Relaxed structures from a DFT study of Zr at the coincidence interface of Al(111) with Ti-terminated TiN(111)

They can include metastable forms and reference structures, such as a clean host or a free molecule. Learned potentials proposed many of the starting structures, and made any amorphous part.

A periodic cell (255 Al and 1 Zr atoms), relaxed in r2SCAN:
256
Lattice="15.9786 0 0 0 15.9786 0 0 0 15.9786" pbc="T T T"
Al 0.025 0 0.001
Al 3.994 0 0.001
Al 7.962 0 0.001
Zr 11.983 0 0.001
Al 2.012 1.998 0.001
Al 5.976 1.997 0.001
Al 9.951 2.019 0
Al 14.015 2.019 0
Al 0.015 4.004 0.004
Al 3.994 3.996 0.002
Al 7.973 4.004 0.004
Al 11.983 4.006 0.001
Al 2.001 5.994 0.002
Al 5.986 5.994 0.002
Al 9.983 6.002 0.001
Al 13.983 6.002 0.001
Al 0.004 7.989 0.001
Al 3.994 7.989 0.001
Al 7.983 7.989 0.001
Al 11.983 7.989 0.001
Al 2.001 9.985 -0.001
Al 5.986 9.985 -0.001
Al 9.983 9.976 0
Al 13.983 9.976 0
Al 3.994 11.983 0
Al 11.983 11.973 0
Al 2.012 13.981 0.001
Al 5.976 13.981 0.001
Al 9.951 13.96 0.001
Al 14.015 13.96 0.001
Al 2.012 0 1.998
Al 5.976 0 1.998
Al 9.951 0 2.019
Al 14.015 0 2.019
Al 0.018 1.993 1.994
Al 3.994 2.001 2.002
Al 7.969 1.993 1.994
Al 11.983 2.029 2.029
Al 2 3.994 1.998
Al 5.988 3.994 1.998
Al 9.984 4.007 1.997
Al 13.982 4.007 1.997
Al 0.003 5.997 1.999
Al 3.994 5.993 1.999
Al 7.985 5.997 1.999
Al 11.983 6.004 2
Al 1.997 7.99 1.999
Al 5.991 7.99 1.999
Al 9.984 7.988 2.002
Al 13.982 7.988 2.002
Al 0.004 9.988 2
Al 3.994 9.987 1.998
Al 7.983 9.988 2
Al 11.983 9.973 1.999
Al 1.998 11.983 1.996
Al 5.989 11.983 1.996
Al 9.983 11.977 1.998
Al 13.983 11.977 1.998
Al 0.015 13.982 1.997
Al 3.994 13.983 1.997
Al 7.973 13.982 1.997
Al 11.983 13.954 2.025
Al 0.015 0.004 4.005
Al 3.994 0.001 3.996
Al 7.973 0.003 4.005
Al 11.983 0.001 4.006
Al 2 1.998 3.995
Al 5.988 1.998 3.995
Al 9.984 1.997 4.008
Al 13.982 1.997 4.008
Al 3.994 3.995 3.996
Al 7.992 3.992 3.993
Al 11.983 4.01 4.01
Al 15.974 3.992 3.993
Al 1.995 5.992 3.994
Al 5.992 5.992 3.994
Al 9.985 5.997 4
Al 13.981 5.997 4
Al 0 7.991 3.999
Al 3.994 7.994 3.995
Al 7.987 7.991 3.999
Al 11.983 7.991 4.002
Al 1.991 9.99 3.997
Al 5.996 9.99 3.998
Al 9.984 9.985 4
Al 13.982 9.985 4
Al 3.994 11.981 3.998
Al 7.99 11.986 3.993
Al 11.983 11.973 4.006
Al 15.976 11.986 3.993
Al 1.998 13.983 3.996
Al 5.989 13.983 3.996
Al 9.983 13.981 4.002
Al 13.983 13.982 4.002
Al 2.001 0.002 5.994
Al 5.986 0.002 5.995
Al 9.983 0.001 6.003
Al 13.983 0.001 6.003
Al 0.003 1.998 5.997
Al 3.994 1.998 5.993
Al 7.985 1.998 5.997
Al 11.983 1.999 6.005
Al 1.995 3.994 5.992
Al 5.992 3.994 5.992
Al 9.985 3.999 5.997
Al 13.981 3.999 5.997
Al 3.994 5.997 5.997
Al 7.991 5.993 5.993
Al 11.983 6.001 6.001
Al 15.975 5.993 5.993
Al 1.995 7.993 5.995
Al 5.992 7.993 5.995
Al 9.984 7.99 5.993
Al 13.982 7.99 5.993
Al 3.994 9.985 5.995
Al 7.989 9.989 5.991
Al 11.983 9.982 5.997
Al 15.977 9.989 5.991
Al 1.991 11.982 5.989
Al 5.996 11.982 5.989
Al 9.984 11.979 5.995
Al 13.982 11.98 5.994
Al 0.004 13.979 5.992
Al 3.994 13.982 5.992
Al 7.983 13.979 5.992
Al 11.983 13.98 6.005
Al 0.004 0 7.99
Al 3.994 0 7.99
Al 7.983 0 7.99
Al 11.983 0 7.99
Al 1.997 1.998 7.99
Al 5.991 1.998 7.99
Al 9.984 2.001 7.989
Al 13.982 2.001 7.989
Al 0 3.999 7.992
Al 3.994 3.995 7.994
Al 7.987 3.999 7.992
Al 11.983 4.001 7.992
Al 1.995 5.995 7.993
Al 5.992 5.995 7.993
Al 9.984 5.992 7.991
Al 13.982 5.992 7.991
Al -0.001 7.989 7.99
Al 3.994 7.989 7.99
Al 7.989 7.99 7.99
Al 11.983 7.989 7.99
Al 1.995 9.984 7.987
Al 5.992 9.984 7.987
Al 9.984 9.987 7.989
Al 13.982 9.987 7.989
Al 0 11.98 7.988
Al 3.994 11.984 7.986
Al 7.987 11.98 7.988
Al 11.983 11.978 7.988
Al 1.996 13.981 7.99
Al 5.991 13.981 7.99
Al 9.984 13.978 7.991
Al 13.982 13.978 7.991
Al 2.001 -0.001 9.985
Al 5.986 -0.001 9.985
Al 9.983 -0.001 9.977
Al 13.983 -0.001 9.977
Al 0.004 2 9.988
Al 3.994 1.997 9.988
Al 7.983 2 9.988
Al 11.983 1.999 9.974
Al 1.992 3.997 9.991
Al 5.996 3.997 9.991
Al 9.984 3.999 9.985
Al 13.982 3.999 9.985
Al 3.994 5.994 9.985
Al 7.989 5.99 9.989
Al 11.983 5.997 9.983
Al 15.977 5.99 9.989
Al 1.995 7.986 9.985
Al 5.992 7.986 9.985
Al 9.984 7.989 9.987
Al 13.982 7.989 9.987
Al 3.994 9.982 9.983
Al 7.991 9.986 9.987
Al 11.983 9.978 9.979
Al 15.975 9.986 9.987
Al 1.995 11.986 9.987
Al 5.992 11.986 9.988
Al 9.985 11.98 9.983
Al 13.981 11.98 9.983
Al 0.003 13.981 9.983
Al 3.994 13.981 9.987
Al 7.985 13.981 9.983
Al 11.983 13.98 9.975
Al 3.994 -0.001 11.984
Al 11.983 -0.001 11.973
Al 1.998 1.996 11.984
Al 5.989 1.996 11.983
Al 9.983 1.997 11.977
Al 13.983 1.997 11.977
Al 3.994 3.998 11.981
Al 7.99 3.993 11.987
Al 11.983 4.006 11.973
Al 15.976 3.993 11.987
Al 1.992 5.989 11.982
Al 5.996 5.989 11.982
Al 9.984 5.994 11.98
Al 13.982 5.994 11.98
Al 0 7.988 11.981
Al 3.994 7.985 11.985
Al 7.987 7.988 11.981
Al 11.983 7.988 11.979
Al 1.995 9.987 11.986
Al 5.992 9.987 11.986
Al 9.986 9.982 11.98
Al 13.981 9.982 11.98
Al 3.994 11.984 11.984
Al 7.992 11.987 11.987
Al 11.983 11.97 11.97
Al 15.975 11.987 11.987
Al 2 13.981 11.985
Al 5.988 13.981 11.985
Al 9.984 13.982 11.972
Al 13.982 13.982 11.972
Al 0.015 15.976 11.976
Al 7.973 15.976 11.976
Al 2.012 0 13.982
Al 5.976 0 13.982
Al 9.951 0 13.961
Al 14.015 0 13.961
Al 0.015 1.997 13.983
Al 3.994 1.996 13.983
Al 7.973 1.997 13.983
Al 11.983 2.025 13.954
Al 1.998 3.996 13.983
Al 5.989 3.996 13.983
Al 9.983 4.002 13.982
Al 13.983 4.002 13.982
Al 0.004 5.991 13.98
Al 3.994 5.992 13.982
Al 7.983 5.991 13.98
Al 11.983 6.005 13.98
Al 1.997 7.989 13.981
Al 5.991 7.989 13.981
Al 9.984 7.99 13.978
Al 13.982 7.991 13.978
Al 0.003 9.982 13.981
Al 3.994 9.986 13.981
Al 7.985 9.982 13.981
Al 11.983 9.975 13.98
Al 2 11.985 13.981
Al 5.988 11.985 13.981
Al 9.984 11.972 13.982
Al 13.982 11.972 13.983
Al 0.018 13.986 13.986
Al 3.994 13.978 13.978
Al 7.969 13.986 13.986
Al 11.983 13.951 13.951
Al 0.015 11.975 15.976
Al 7.973 11.975 15.976

A periodic cell (256 Al and 1 Zr atoms), relaxed in r2SCAN:
257
Lattice="15.9786 0 0 0 15.9786 0 0 0 15.9786" pbc="T T T"
Al 1.988 2 0.036
Al 9.952 2 0.007
Al 3.978 4.037 0.032
Al 7.986 4.005 0.01
Al 11.944 3.999 0.021
Al 15.952 4.039 0.045
Al 5.98 6.005 0.012
Al 9.97 5.996 0.003
Al 13.949 6.018 0.025
Al 3.973 8.001 0.011
Al 7.972 7.995 0.005
Al 11.96 7.998 0.009
Al 15.96 8.006 0.017
Al 1.978 9.986 0.007
Al 5.972 9.99 0.009
Al 9.965 9.988 0.007
Al 13.96 9.987 0.017
Al 3.968 11.975 0.013
Al 7.976 11.982 0.006
Al 11.958 11.977 0.008
Al 15.96 11.968 0.017
Al 5.98 13.964 0.013
Al 9.97 13.976 0.002
Al 13.948 13.955 0.022
Al 3.973 15.938 0.031
Al 15.956 15.934 0.039
Al 7.988 15.97 0.011
Al 11.943 15.972 0.016
Al 6.058 1.998 0.083
Al 13.874 1.997 0.112
Al 3.988 1.998 1.999
Al 7.99 1.998 2.024
Al 11.931 1.996 2.035
Al 15.954 1.997 2.011
Al 1.98 3.999 2.011
Al 5.979 4.007 2.012
Al 9.962 4.002 2.005
Al 13.953 4.011 2.026
Al 3.973 6.004 2.008
Al 7.972 5.998 2.001
Al 11.96 6.002 2.005
Al 15.96 6.01 2.013
Al 1.975 7.99 1.997
Al 5.971 8 2.007
Al 9.969 7.994 2.001
Al 13.959 8.002 2.009
Al 3.974 9.989 2.004
Al 7.972 9.989 2.003
Al 11.959 9.987 1.999
Al 15.961 9.986 2.003
Al 1.977 11.983 1.994
Al 5.972 11.975 2.003
Al 9.966 11.981 1.996
Al 13.958 11.972 2.006
Al 3.968 13.965 2.002
Al 7.976 13.971 1.995
Al 11.958 13.969 2.001
Al 15.96 13.96 2.01
Al 1.982 15.97 2.006
Al 5.979 15.965 2.01
Al 9.96 15.967 2.001
Al 13.953 15.961 2.025
Al 1.984 1.996 3.992
Al 5.977 1.996 3.992
Al 9.958 1.996 3.992
Al 13.954 1.996 3.992
Al 3.977 3.996 3.992
Al 7.973 4.003 3.994
Al 11.956 4.007 3.992
Al 15.957 3.999 3.991
Al 1.978 6 3.993
Al 5.972 6.002 3.997
Al 9.965 6 3.995
Al 13.96 6.01 3.994
Al 3.974 7.997 3.996
Al 7.972 7.996 3.996
Al 11.959 7.992 3.994
Al 15.961 7.996 3.993
Al 1.978 9.985 3.992
Al 5.972 9.985 3.992
Al 9.965 9.985 3.992
Al 13.959 9.985 3.992
Al 3.974 11.973 3.989
Al 7.972 11.975 3.988
Al 11.959 11.978 3.99
Al 15.961 11.975 3.991
Al 1.978 13.97 3.992
Al 5.972 13.969 3.987
Al 9.965 13.97 3.989
Al 13.96 13.961 3.99
Al 3.977 15.974 3.993
Al 7.973 15.967 3.99
Al 11.956 15.963 3.992
Al 15.957 15.971 3.994
Al 11.931 1.996 5.95
Al 3.988 1.993 5.986
Al 7.99 1.993 5.96
Al 15.954 1.994 5.974
Al 1.982 4 5.978
Al 5.979 4.005 5.975
Al 9.96 4.003 5.983
Al 13.953 4.009 5.959
Al 3.968 6.006 5.982
Al 7.976 5.999 5.989
Al 11.958 6.001 5.984
Al 15.96 6.01 5.974
Al 1.977 7.987 5.99
Al 5.972 7.996 5.981
Al 9.966 7.989 5.988
Al 13.958 7.999 5.979
Al 3.974 9.982 5.98
Al 7.972 9.981 5.982
Al 11.959 9.983 5.985
Al 15.961 9.984 5.981
Al 1.975 11.98 5.987
Al 5.971 11.97 5.978
Al 9.969 11.976 5.983
Al 13.959 11.968 5.975
Al 3.973 13.967 5.976
Al 7.972 13.972 5.983
Al 11.96 13.968 5.98
Al 15.96 13.96 5.972
Al 1.98 15.971 5.973
Al 5.979 15.963 5.972
Al 9.962 15.968 5.979
Al 13.953 15.959 5.959
Al 1.988 1.992 7.949
Al 6.058 1.994 7.901
Al 13.874 1.995 7.872
Al 15.956 4.037 7.945
Al 15.952 15.932 7.939
Al 9.952 1.992 7.977
Al 3.973 4.032 7.953
Al 7.988 4 7.973
Al 11.943 3.999 7.968
Al 1.975 5.979 7.998
Al 5.98 6.006 7.971
Al 9.97 5.995 7.983
Al 13.948 6.015 7.962
Al 3.968 7.995 7.971
Al 7.976 7.989 7.978
Al 11.958 7.994 7.976
Al 15.96 8.003 7.967
Al 1.978 9.985 7.977
Al 5.972 9.98 7.976
Al 9.965 9.982 7.977
Al 13.96 9.983 7.968
Al 3.973 11.969 7.974
Al 7.972 11.976 7.979
Al 11.96 11.973 7.975
Al 15.96 11.965 7.967
Al 1.975 13.99 7.997
Al 5.98 13.965 7.972
Al 9.97 13.974 7.981
Al 13.949 13.952 7.959
Al 3.978 15.934 7.953
Al 7.986 15.965 7.974
Al 11.944 15.971 7.963
Al 4.144 1.997 9.7
Al 15.81 1.995 9.668
Al 13.914 4.045 9.932
Al 3.973 6.024 9.945
Al 15.956 6.032 9.941
Al 3.978 13.946 9.941
Al 15.952 13.932 9.939
Al 6.016 15.942 9.949
Al 13.914 15.922 9.929
Al 9.953 0.004 9.99
Al 7.957 1.996 9.984
Al 11.94 1.995 9.967
Al 6.017 4.022 9.955
Al 9.956 3.991 9.986
Al 7.988 6.004 9.977
Al 11.943 6.009 9.979
Al 1.982 7.999 9.977
Al 5.979 8.003 9.972
Al 9.96 7.994 9.974
Al 13.953 8.018 9.968
Al 3.977 9.986 9.981
Al 7.973 9.984 9.974
Al 11.956 9.985 9.97
Al 15.957 9.987 9.978
Al 1.98 11.966 9.978
Al 5.979 11.965 9.97
Al 9.962 11.972 9.975
Al 13.953 11.952 9.966
Al 7.986 13.967 9.972
Al 11.944 13.956 9.978
Al 2.004 0.089 10.075
Al 1.996 3.904 10.073
Al 0.808 1.996 11.982
Al 3.144 1.996 11.981
Al 5.942 1.996 11.981
Al 9.937 1.996 11.981
Zr 14.029 1.996 11.982
Al 7.957 3.994 11.982
Al 11.94 4.01 11.982
Al 4.144 4.277 11.98
Al 15.81 4.309 11.982
Al 1.988 6.029 11.986
Al 9.952 6 11.986
Al 6.058 6.076 11.983
Al 13.874 6.105 11.982
Al 3.988 7.992 11.984
Al 7.99 8.017 11.984
Al 11.931 8.028 11.982
Al 15.954 8.004 11.983
Al 1.984 9.985 11.981
Al 5.977 9.985 11.981
Al 9.958 9.985 11.981
Al 13.954 9.985 11.981
Al 11.931 11.943 11.981
Al 3.988 11.979 11.979
Al 7.99 11.953 11.979
Al 15.954 11.967 11.98
Al 1.988 13.941 11.977
Al 6.058 13.894 11.979
Al 13.874 13.865 11.981
Al 9.952 13.97 11.977
Al 4.144 15.693 11.983
Al 15.81 15.661 11.981
Al 7.957 15.977 11.981
Al 11.94 15.96 11.981
Al 1.996 0.088 13.889
Al 2.003 3.903 13.888
Al 9.956 0.001 13.976
Al 7.957 1.996 13.979
Al 11.94 1.997 13.996
Al 6.016 4.029 14.014
Al 9.953 3.987 13.973
Al 13.914 4.048 14.033
Al 3.978 6.025 14.022
Al 7.986 6.003 13.991
Al 11.944 6.014 13.985
Al 15.952 6.038 14.024
Al 1.98 8.004 13.985
Al 5.979 8.005 13.993
Al 9.962 7.998 13.988
Al 13.953 8.018 13.997
Al 3.977 9.985 13.982
Al 7.973 9.987 13.989
Al 11.956 9.985 13.993
Al 15.957 9.984 13.985
Al 1.982 11.971 13.985
Al 5.979 11.968 13.991
Al 9.96 11.976 13.989
Al 13.953 11.952 13.995
Al 3.973 13.946 14.018
Al 15.956 13.938 14.022
Al 7.988 13.966 13.985
Al 11.943 13.961 13.984
Al 6.017 15.948 14.008
Al 13.914 15.925 14.031
Al 4.144 1.994 14.263
Al 15.81 1.996 14.295
Al 1.975 5.981 15.966
Al 1.975 13.991 15.965

A periodic cell (76 Al, 36 N, 48 Ti and 1 Zr atoms), relaxed in r2SCAN with the first 37 atoms held:
161
Lattice="9.8873 2.4465 0 -7.0623 7.3394 0 0 0 23.5013" pbc="T T T"
N 0.51 1.651 18.989
N 8.289 2.084 19.009
N -2.309 2.472 18.959
N 5.453 2.889 18.996
N 2.589 3.69 18.996
N -0.232 4.516 18.959
N -3.041 5.292 18.959
N 4.726 5.708 18.989
N -5.85 6.094 19.009
N 1.867 6.548 19.009
N -0.931 7.368 18.989
N -3.736 8.148 18.996
Ti -0.648 2.906 20.138
Ti -3.495 3.637 20.138
Ti -1.439 5.737 20.138
Ti 3.514 6.868 20.136
Ti -6.95 7.361 20.136
Ti 0.68 7.838 20.136
Ti 4.964 1.277 20.159
Ti 2.175 2.038 20.159
Ti 7.121 3.331 20.173
Ti 4.229 4.073 20.159
Ti 1.371 4.913 20.173
Ti -4.187 6.482 20.173
Al 6.525 2.104 22.445
Al 3.789 2.462 22.415
Al 0.879 2.618 22.442
Al 5.379 4.905 22.442
Al 2.732 5.011 22.445
Al -1.953 7.204 22.442
Al -4.951 7.612 22.445
Al -1.913 2.465 22.463
Al -0.424 4.862 22.463
Al -3.245 4.953 22.463
Al 9.144 2.446 22.593
Al 1.126 7.108 22.593
Al 3.923 7.619 22.593
Al -0.49 1.687 1.294
Al 2.341 1.716 1.297
Al 5.147 1.676 1.284
Al -1.885 4.135 1.28
Al 0.974 4.138 1.268
Al 3.788 4.129 1.292
Al 6.574 4.106 1.28
Al -6.147 6.636 1.339
Al -3.327 6.611 1.265
Al -0.469 6.57 1.282
Al 2.408 6.571 1.345
Al 5.188 6.598 1.301
Al 0.9 8.988 1.339
Al 0.916 0.914 3.614
Al -0.492 3.345 3.564
Al 5.138 3.347 3.585
Al 7.953 3.35 3.575
Al 2.333 3.351 3.613
Al -4.717 5.816 3.577
Al -1.909 5.796 3.559
Al 0.928 5.782 3.577
Al 3.758 5.794 3.603
Al 6.567 5.793 3.581
Al -0.521 8.233 3.58
Al -3.325 8.25 3.602
Al 2.325 8.253 3.592
Al 0.885 7.444 5.832
Al -1.946 2.557 5.894
Al 0.877 2.572 5.902
Al 3.732 2.581 5.932
Al 6.513 2.551 5.881
Al 9.347 2.571 5.852
Al -3.33 5.014 5.906
Al -0.522 4.993 5.867
Al 2.318 5 5.899
Al 5.137 5.025 5.922
Al -1.929 7.44 5.889
Al -4.739 7.471 5.91
Al 3.743 7.475 5.856
Al -6.228 6.671 8.131
Al 2.325 6.688 8.086
Al 0.849 9.068 8.098
Al -0.615 1.755 8.205
Al 6.525 4.197 8.235
Al 0.868 4.269 8.214
Al -0.504 6.607 8.157
Al 5.138 6.716 8.218
Al 5.146 1.711 8.267
Zr 2.259 1.832 8.281
Al -1.968 4.212 8.261
Al 3.772 4.276 8.269
Al -3.349 6.666 8.257
Al 0.529 1.581 10.648
Al -2.267 2.472 10.639
Al 5.49 2.952 10.649
Al 2.544 3.653 10.625
Al -3.034 5.274 10.65
Al 8.334 2.078 10.68
Al -0.292 4.537 10.655
Al 4.69 5.689 10.661
Al -5.803 6.051 10.668
Al 1.867 6.507 10.674
Al -0.892 7.426 10.663
Al -3.656 8.115 10.655
Ti 4.98 1.248 12.865
Ti 2.156 2.042 12.872
Ti -0.668 2.862 12.864
Ti 7.099 3.278 12.877
Ti -3.503 3.675 12.868
Ti 4.256 4.085 12.858
Ti 1.436 4.894 12.862
Ti -1.385 5.73 12.877
Ti -4.201 6.531 12.872
Ti 3.555 6.935 12.879
Ti -7.021 7.345 12.873
Ti 0.739 7.761 12.873
N -1.141 1.233 14.029
N 6.627 1.648 14.034
N 3.797 2.459 14.038
N 0.973 3.269 14.034
N -1.852 4.089 14.025
N 5.91 4.494 14.029
N -4.682 4.898 14.029
N 3.082 5.308 14.033
N 0.264 6.129 14.03
N -2.558 6.95 14.033
N -5.379 7.753 14.039
N 2.384 8.164 14.035
Ti 3.326 0.827 15.248
Ti 0.502 1.642 15.245
Ti 8.274 2.052 15.247
Ti -2.322 2.459 15.242
Ti 5.447 2.868 15.248
Ti 2.617 3.684 15.247
Ti -0.208 4.501 15.244
Ti -3.036 5.311 15.243
Ti 4.735 5.716 15.243
Ti -5.857 6.122 15.249
Ti 1.907 6.537 15.246
Ti -0.913 7.357 15.246
N 0.034 0.011 16.514
N 4.971 1.242 16.515
N 2.149 2.048 16.515
N -0.675 2.867 16.503
N 7.093 3.279 16.51
N -3.508 3.679 16.502
N 4.259 4.089 16.514
N 1.433 4.907 16.509
N -1.388 5.726 16.503
N -4.21 6.532 16.51
N 3.552 6.94 16.514
N 0.733 7.767 16.514
Ti -1.145 1.234 17.781
Ti 6.622 1.659 17.779
Ti 3.792 2.461 17.781
Ti 0.969 3.273 17.777
Ti -1.859 4.092 17.765
Ti 5.905 4.499 17.776
Ti -4.692 4.9 17.782
Ti 3.07 5.314 17.778
Ti 0.259 6.14 17.781
Ti -2.563 6.95 17.776
Ti -5.382 7.749 17.781
Ti 2.378 8.169 17.786

A periodic cell (76 Al, 36 N, 48 Ti and 1 Zr atoms), relaxed in r2SCAN with the first 37 atoms held:
161
Lattice="9.8873 2.4465 0 -7.0623 7.3394 0 0 0 23.5013" pbc="T T T"
N 0.51 1.651 18.989
N 8.289 2.084 19.009
N -2.309 2.472 18.959
N 5.453 2.889 18.996
N 2.589 3.69 18.996
N -0.232 4.516 18.959
N -3.041 5.292 18.959
N 4.726 5.708 18.989
N -5.85 6.094 19.009
N 1.867 6.548 19.009
N -0.931 7.368 18.989
N -3.736 8.148 18.996
Ti -0.648 2.906 20.138
Ti -3.495 3.637 20.138
Ti -1.439 5.737 20.138
Ti 3.514 6.868 20.136
Ti -6.95 7.361 20.136
Ti 0.68 7.838 20.136
Ti 4.964 1.277 20.159
Ti 2.175 2.038 20.159
Ti 7.121 3.331 20.173
Ti 4.229 4.073 20.159
Ti 1.371 4.913 20.173
Ti -4.187 6.482 20.173
Al 6.525 2.104 22.445
Al 3.789 2.462 22.415
Al 0.879 2.618 22.442
Al 5.379 4.905 22.442
Al 2.732 5.011 22.445
Al -1.953 7.204 22.442
Al -4.951 7.612 22.445
Al -1.913 2.465 22.463
Al -0.424 4.862 22.463
Al -3.245 4.953 22.463
Al 9.144 2.446 22.593
Al 1.126 7.108 22.593
Al 3.923 7.619 22.593
Al -0.509 1.663 1.29
Al 2.326 1.688 1.28
Al 5.135 1.651 1.278
Al -1.905 4.118 1.285
Al 0.952 4.115 1.267
Al 3.773 4.097 1.285
Al 6.555 4.081 1.28
Al -0.488 6.544 1.282
Al 2.391 6.548 1.347
Al -6.156 6.607 1.347
Al -3.333 6.587 1.281
Al 5.174 6.578 1.302
Al 0.884 8.961 1.341
Al 0.895 0.882 3.599
Al -0.515 3.303 3.566
Al 2.311 3.308 3.583
Al 5.117 3.315 3.584
Al 7.934 3.316 3.585
Al 0.889 5.739 3.566
Al -4.752 5.777 3.613
Al -1.94 5.767 3.587
Al 3.724 5.757 3.596
Al 6.543 5.763 3.574
Al -3.348 8.226 3.607
Al -0.554 8.199 3.583
Al 2.291 8.208 3.595
Al 0.831 7.392 5.833
Al -1.958 2.537 5.905
Al 0.876 2.524 5.916
Al 3.682 2.542 5.935
Al 6.479 2.541 5.894
Al 9.308 2.531 5.862
Al -0.545 4.941 5.862
Al -3.361 4.973 5.914
Al 2.286 4.951 5.862
Al 5.118 4.978 5.894
Al -4.802 7.433 5.915
Al -1.977 7.428 5.911
Al 3.693 7.412 5.856
Al -6.326 6.631 8.098
Al -0.525 6.557 8.132
Al 2.269 6.6 8.068
Al 0.81 9.02 8.1
Al -0.656 1.713 8.225
Al 6.481 4.134 8.236
Al 0.869 4.173 8.209
Al 3.699 4.208 8.237
Al 5.085 6.598 8.184
Al 5.073 1.729 8.256
Al 2.185 1.787 8.31
Al -1.949 4.148 8.277
Zr -3.461 6.634 8.317
Al -2.288 2.458 10.641
Al 2.543 3.684 10.638
Al -5.705 6.059 10.615
Al -1.037 7.37 10.63
Al 3.357 0.902 10.677
Al 0.504 1.629 10.666
Al 8.348 2.074 10.652
Al 5.501 2.933 10.663
Al -0.231 4.513 10.66
Al -2.979 5.186 10.69
Al 4.708 5.657 10.665
Al 1.859 6.555 10.656
Ti 4.982 1.258 12.878
Ti 2.153 2.054 12.865
Ti -0.669 2.868 12.877
Ti 7.106 3.285 12.872
Ti -3.503 3.677 12.879
Ti 4.262 4.088 12.869
Ti 1.452 4.907 12.867
Ti -1.37 5.726 12.887
Ti -4.186 6.545 12.882
Ti 3.569 6.95 12.855
Ti -7.007 7.348 12.853
Ti 0.732 7.769 12.85
N 1.689 0.42 14.035
N -1.132 1.233 14.028
N 6.632 1.654 14.031
N 3.797 2.465 14.041
N 0.976 3.278 14.036
N -1.851 4.091 14.031
N 5.915 4.495 14.035
N -4.675 4.908 14.031
N 3.091 5.32 14.03
N 0.276 6.138 14.028
N -2.549 6.954 14.04
N 2.385 8.169 14.018
Ti 0.506 1.644 15.246
Ti 8.277 2.055 15.239
Ti -2.319 2.461 15.247
Ti 5.45 2.872 15.249
Ti 2.62 3.687 15.248
Ti -0.203 4.505 15.246
Ti -3.03 5.314 15.248
Ti 4.736 5.723 15.245
Ti -5.855 6.128 15.243
Ti 1.913 6.545 15.239
Ti -0.905 7.361 15.246
Ti 3.328 0.832 15.251
N 0.036 0.013 16.511
N 4.975 1.244 16.515
N 2.152 2.052 16.515
N -0.673 2.87 16.504
N 7.096 3.28 16.509
N -3.505 3.682 16.504
N 4.262 4.092 16.515
N 1.437 4.913 16.509
N -1.385 5.73 16.504
N -4.209 6.535 16.51
N 3.555 6.944 16.511
N 0.736 7.77 16.512
Ti -1.143 1.235 17.781
Ti 6.624 1.661 17.779
Ti 3.792 2.463 17.782
Ti 0.97 3.274 17.776
Ti -1.857 4.092 17.767
Ti 5.906 4.5 17.777
Ti -4.691 4.902 17.782
Ti 3.071 5.315 17.779
Ti 0.26 6.141 17.781
Ti -2.562 6.952 17.778
Ti -5.381 7.751 17.78
Ti 2.379 8.171 17.782
